Simulation summary

[r2SCAN+rVV10] individual W atom on a free-standing 1H-WS2 monolayer in which O occupies one S site of the upper S plane, at the highest point of the minimum-energy path through the sheet: shortest W-W distance = 2.46 Å, deformation energy of the sheet = 8.15 eV
[harmonic transition-state theory on r2SCAN+rVV10//rev-vdW-DF2] reaction AlH2* + CuCl* → AlH2Cl* + Cu* on Cu(111) (remark: the same calculation in rev-vdW-DF2 missed its lab check on barriers; the saddle is only one stage's, and another may be higher; a lower minimum lies just before the saddle; DFT didn't follow the whole path): log10 of the forward rate constant in s⁻¹ (200 °C, per site at unit coverages) = 13.0, log10 of the forward rate constant in s⁻¹ (300 °C, per site at unit coverages) = 13.0, log10 of the forward rate constant in s⁻¹ (400 °C, per site at unit coverages) = 12.9
[ωB97M-V//ωB97X-D3(BJ)] ionizing collision of an electron with a free HfI2 molecule producing HfI + I⁺ + 2e (remark: not checked against measurements; includes a large, rough spin-orbit shift; spin-contaminated): thermochemical threshold energy at 0 K = 14.05 eV
[r2SCAN] Al-terminated θ-CuAl2(101) with a flat, clean surface, cut with its top layer 0.34 Å above the next (Cu) layer, primitive surface cell (remark: not checked against measurements): fraction of electrons reflected into another band = 0.35
[LAK on r2SCAN geometries] amorphous ternary oxide containing gallium and zinc in a mole ratio of 2 to 1, O atom (bonded to 3 Ga; 3.79 Å from the defect) at interstitial H (charge -1; as a hydroxyl; nearest metals Ga at 2.5 Å, Ga at 2.5 Å, Zn at 2.6 Å, Zn at 2.7 Å and Ga at 3.1 Å) (remark: such values missed their lab check; a learned potential made the glass; metals trap two of the electrons, and in HSE06 such forms are almost never as stable as charge +1; includes a lasting rearrangement of the glass): quadrupole coupling C_Q of ¹⁷O = 5.17 MHz
[B2GP-PLYP-D3(BJ)//ωB97X-D3(BJ)] dissociative electron attachment to gas-phase Mo(O)HCl yielding MoOCl⁻ + H (remark: not checked against measurements; a ground state's spin is unsure): thermochemical threshold energy at 0 K = 1.43 eV
[HSE06 (partly with r2SCAN force constants) + T-matrix and Boltzmann transport] zinc-blende GeSi in F-43m, N on Ge's site, ordered model, neutral, 1 unpaired electron, N relaxed off the site (remark: the same calculation in r2SCAN missed its lab check; leaves out scattering by the defect's spin or reorientation; from a small supercell, whose images affect the defect strongly; the real, disordered material conducts heat much less well): lattice thermal conductivity at 300 K (1e17 defects/cm³) = 132 W/(m K), lattice thermal conductivity at 300 K (1e18 defects/cm³) = 129 W/(m K), lattice thermal conductivity at 300 K (1e19 defects/cm³) = 104 W/(m K), lattice thermal conductivity at 300 K (1e20 defects/cm³) = 48.2 W/(m K), lattice thermal conductivity at 300 K (1e21 defects/cm³) = 16.5 W/(m K)
[a collision-limit estimate on ωB97M(2)//PBE0-D3(BJ)] gas-phase reaction GaH2(OH) → GaH2 + OH (remark: not checked against measurements): log10 of an upper bound on the high-pressure rate constant in s⁻¹ (200 °C) = -32.9, log10 of an upper bound on the high-pressure rate constant in s⁻¹ (300 °C) = -24.1, log10 of an upper bound on the high-pressure rate constant in s⁻¹ (400 °C) = -17.9
[HSE06 on r2SCAN geometries] amorphous In-Ga-Zn oxide (In:Ga:Zn = 3:1:2), O atom (bonded to 2 In and 1 Ga; 3.99 Å from the defect) at an O vacancy (charge 0; the missing O was bonded to 3 In and 1 Zn; nearest metals Zn at 1.6 Å, In at 1.9 Å, In at 2.5 Å, In at 2.9 Å and In at 3.1 Å) (remark: such values missed their lab check; a learned potential made the glass; it may ionize in a larger cell): quadrupole coupling C_Q of ¹⁷O = 5.82 MHz
[scalar-relativistic CCSD(T)] single gas-phase pair of neutral La and Os atoms, ΔE = E_pair − ΣE_atom, lowest electronic state identified (remark: not checked against measurements): interaction energy (0.4 Å apart) = 8957.1 eV, interaction energy (0.9 Å apart) = 517.9 eV, interaction energy (1 Å apart) = 318.8 eV
[PBE0-D3(BJ)] gas-phase reaction Be(OtBu)2 → Be(OtBu) + OtBu (remark: not checked against measurements): bond dissociation enthalpy at 298 K = 493.1 kJ/mol, reaction entropy at 298 K and 1 bar = 166 J/(mol K)
[HSE06] hexagonal gallium(III) nitride, O in an interstitial position, charge -1, spin 1/2, about Cs symmetry, nucleus: N with 4 Ga at 1.91 to 2.00 Å, 2.55 Å from the atom with the most spin (remark: this charge is never the stable one): isotropic ¹⁴N hyperfine coupling a = 26.4 MHz, axial ¹⁴N hyperfine coupling b (A∥ = a + 2b) = 4.73 MHz, quadrupole coupling eQVzz/h of ¹⁴N = -0.56 MHz, field-gradient asymmetry η = 0.40, net spin on the atom (in its Voronoi cell) = 0.090 electrons, net s spin on the atom (in its PAW sphere) = 0.010 electrons